## NbSe2Cl2 (P-1), freestanding sheet, 1 ML
HSE12s results
ionization potential: 5.99 eV

## pseudobrookite Sc2TiO5(010) surface, 10.2 Å thick film
PBEsol+U results
remark: doubtful: it includes the strain energy of another functional's geometry
surface energy: 1.19 J/m²

## La4BiAsSe2 (P2/m), neutral As interstitial (As_i), simulation box of 32 atoms
DFT-HSE06 results
density of states within about 0.4 eV of the Fermi level: 0.340 states/eV per atom

## WSTe (R3m), sheet, 2 layers
PBEsol+D3(BJ)+SOC results
cleavage energy: 1.08 J/m²

## PtNb2S6 (C2/m)
rev-vdW-DF2 results
density of states within about 0.2 eV of the Fermi level: 0.157 states/eV per atom

## SrRu2O6 (P-31m), (10-11) surface, 10.2 Å film
DFT-r2SCAN results
surface energy: 0.65 J/m²

## CaCuF5 (P-1), La replacing Ca (La_Ca), 1/4 substitution
DFT-PBEsol results
remark: not the ground state; doubtful: the cells may be in different spin or electronic states, so their differences needn't come from the stated change
net spin moment of the cell: 6.471 μB

## BaMgGa3, (100) thin film, thickness of about 14 Å, with substitution of the outermost Ga by Sn
DFT-r2SCAN results
work function: 3.66 eV

## Fe2CoPtNi2(110) surface (P4mm), 7.3 Å thick film
HISS results
work function: 4.39 eV

## Sn2InSbSe5 (P2_1), Tl replacing Sn (Tl_Sn) (2-fold site), 1/8 substitution
SevenNet-l3i5 (machine-learned potential) results
remark: doubtful: it includes the strain energy of another functional's geometry
substitution energy: -0.26 eV

## Ba2CuZn3Sn4 (P-4m2)
DFT-PBEsol results
density of states within about 0.4 eV of the Fermi level: 0.315 states/eV per atom

## WMoSSe3 (R3m), Cl replacing S (Cl_S), 1/4 substitution
r²SCAN+D3(BJ) results
lattice constant a: 3.282 Å
lattice constant c: 38.53 Å
mean distance from the doped site to its 3 nearest neighbours: 2.522 Å
change in volume per atom: 0.887 %